monoclinic Ni3Zn2Cd3Mg13O21 [Cm, no. 8] by r²SCAN+U -> V/N 9.8 Å3/atom
VCoB4 [P2/m] by r²SCAN -> V/N 7.6 Å3/atom
hexagonal AuCo3 [P63/mmc, no. 194] by r²SCAN -> V/N 12.6 Å3/atom
orthorhombic SnZrGe [Cmcm, no. 63] by r²SCAN -> V/N 22.5 Å3/atom